tetragonal MnCo4Pd4 (No. 139), on the lattice of MnCo4Ni4 by PBEsol -> mean nearest-neighbour distance 2.370 Å, average distance from the Pd site to its 12 nearest neighbors 2.485 Å
monoclinic trizinc diantimonide (No. 12), +2.4% biaxial strain in the (010) plane by r2SCAN -> ΔE vs. the undeformed cell 7.263 meV per atom, ⟨σ∥⟩ (tension positive) 1.980 GPa
triclinic C4H6N2O4 (No. 2), at 2 GPa by optB86b-vdW -> calculated bandgap energy 2.97 eV
ZrCo2SiGe (I4mm) by PBEsol -> electronic density of states near the Fermi level (within about 0.4 eV) 0.624 states/eV per atom
SnCd2HgS4 (I-42m) by PBEsol -> calculated min. direct gap 1.491 eV
hexagonal SrPdAs (No. 187) by RPA@r²SCAN -> enthalpy of formation -1.02 eV/atom
triclinic copper(II) metavanadate (No. 2), -2% uniaxial strain along [001] by PBEsol -> net spin moment 0.11 μB/atom
rhombohedral Au4B (No. 166) by HSE06 (remark: doubtful: it includes the strain energy of another functional's geometry) -> enthalpy of formation 0.33 eV/atom
BaIrAlO6 (P-31m) by r2SCAN -> calculated bandgap energy 0.00 eV
ReCu2Zn (P4/mmm) by PBEsol -> ρ_calc 12.45 g/cm3, mean nearest-neighbour distance 2.573 Å, cell length a 2.573 Å, unit cell dimension c 7.628 Å, average distance from the Re site to its 12 nearest neighbors 2.641 Å
trigonal TiNb3Co8 (No. 156) by PBEsol -> enthalpy of formation -0.24 eV/atom
tetragonal Ta4Ru5Al (No. 123) by PET-OMat-S (machine-learned potential) -> min. optical phonon freq. at Γ (imag. as negative) -52.55 1/cm
orthorhombic Zr3NiO (No. 63), +0.75% biaxial strain in the (010) plane by PBEsol (remark: doubtful: the average over energy may be far from the value at the Fermi level itself, and can even change the other way) -> electronic density of states near the Fermi level (within about 0.2 eV) 0.673 states/eV per atom
rhombohedral VFe4AlSi2 (No. 160) by r2SCAN -> cell length a 3.925 Å, unit cell dimension c 38.58 Å, ρ_calc 6.921 g/cm3, mean nearest-neighbour distance 2.356 Å, shortest Fe nearest-neighbour distance 2.316 Å, maximum distance from Fe to its first-shell neighbors 2.842 Å
tetragonal BeCu2F4 (No. 121) by SCAN -> average volume per atom 11.0 Å3/atom
cubic Ag7Pb (No. 225) by r2SCAN -> ρ_calc 10.74 g/cm3, mean nearest-neighbour distance 2.973 Å, cell length a 8.410 Å, average distance from the Pb site to its 12 nearest neighbors 2.973 Å
Ge2Sn3C3 (Pm) by PET-OMAD-S (machine-learned potential) -> average volume per atom 17.6 Å3/atom
CaAuAl (Pnma) by rMS-RPBEl -> electronic density of states near the Fermi level (within about 0.4 eV) 0.427 states/eV per atom
hexagonal W2Mo3N5 (No. 187) by r2SCAN -> average volume per atom 10.2 Å3/atom
Ba3HfMn2O9 (P-3m1), +1.5% shear strain between [0001] and [11-20] by PBEsol (remark: doubtful) -> conduction-band effective mass 0.60 mₑ
orthorhombic Pt2SiSn (No. 43) by optB88-vdW -> calculated bandgap energy 0.00 eV
monoclinic La4SbP2Se (No. 10), on the lattice of La4AsP2Se by HSE06 -> calculated bandgap energy 0.00 eV
IrAu5 (Cmmm) by BLYP -> electronic density of states near the Fermi level (within about 0.2 eV) 0.603 states/eV per atom
monoclinic Si2HCl5 (No. 14) by rVV10 (remark: without LO-TO splitting) -> highest Γ-point phonon frequency 2207 1/cm